Calculated properties

DFT-r2SCAN gives Hg substituting for Al in Pt2CuAl in P4/mmm (1 in 8) a lattice constant a of 3.984 Å, a lattice constant c of 3.526 Å, a mean distance from the doped site to its 12 nearest neighbours of 2.781 Å and a change in volume per atom of 1.770 %. DFT-HSE06 gives Ti_{Hf} (site 1 of 2) in Hf3ZrO8 in C2/m, #12 (1 in every 12 substituted) a lattice constant a of 9.649 Å, a lattice constant b of 6.427 Å, a lattice constant c of 4.827 Å, a mean distance from the doped site to its 6 nearest neighbours of 1.986 Å and a change in volume per atom of -1.196 %. DFT-r2SCAN predicts that As_{Cd} in wurtz-stannite Ag2CdSiS4 (1 in every 4 substituted) has a lattice constant a of 7.886 Å, a lattice constant b of 6.873 Å, a lattice constant c of 6.604 Å, a mean distance from the doped site to its 4 nearest neighbours of 2.660 Å and a change in volume per atom of 0.559 %. DFT-r2SCAN gives Co substituting for Rh in Rh2In9 in P21/c (1 in 8) a lattice constant a of 6.997 Å, a lattice constant b of 7.048 Å, a lattice constant c of 9.741 Å, a mean distance from the doped site to its 9 nearest neighbours of 2.745 Å and a change in volume per atom of -0.468 %. DFT-r2SCAN gives YAg2Al2 in Fmmm, #69 a lattice constant a of 5.910 Å, a lattice constant b of 5.949 Å, a lattice constant c of 11.37 Å, a density of 5.957 g/cm³, a mean distance to the nearest neighbour of 2.718 Å and a mean distance from Y to its 16 nearest neighbours of 3.390 Å. DFT-r2SCAN gives NbRuN in P4/nmm, #129 a lattice constant a of 3.020 Å, a lattice constant c of 7.883 Å, a density of 9.608 g/cm³, a mean distance to the nearest neighbour of 2.102 Å and a mean distance from N to its 6 nearest neighbours of 2.163 Å. DFT-HSE06 gives BaScAuSe3 in P21/m, #11 a lattice constant a of 8.297 Å, a lattice constant b of 4.116 Å, a lattice constant c of 9.474 Å, a density of 6.613 g/cm³, a mean distance to the nearest neighbour of 2.755 Å and a β of the conventional cell of 107.0 °. DFT-r2SCAN predicts that CaCu3S3 in R-3, #148 has a lattice constant a of 6.606 Å and a lattice constant c of 19.87 Å. DFT-r2SCAN gives Se_{S} in B1 ScS (doped with 3.7% selenium) a lattice constant a of 5.217 Å and a change in volume per atom of 0.522 %. DFT-r2SCAN predicts that Hf4RuCo in P4/mmm, #123 has a lattice constant a of 3.215 Å, a lattice constant c of 10.52 Å, a density of 13.36 g/cm³, a mean distance to the nearest neighbour of 2.777 Å and a mean distance from Co to its 8 nearest neighbours of 2.767 Å. DFT-r2SCAN gives Cd_{Ag} (site 2 of 2) in PtAgO2 in P2/m, #10 (1 in every 6 substituted) a lattice constant a of 6.203 Å, a lattice constant b of 3.102 Å, a lattice constant c of 6.334 Å, a mean distance from the doped site to its 2 nearest neighbours of 2.144 Å and a change in volume per atom of 0.204 %. DFT-r2SCAN gives Ta_{Mo} in IrMoO5 in Amm2, #38 (1 in every 4 substituted) a lattice constant a of 3.753 Å, a lattice constant b of 3.907 Å, a lattice constant c of 12.43 Å, a mean distance from the doped site to its 6 nearest neighbours of 1.975 Å and a change in volume per atom of 0.695 %.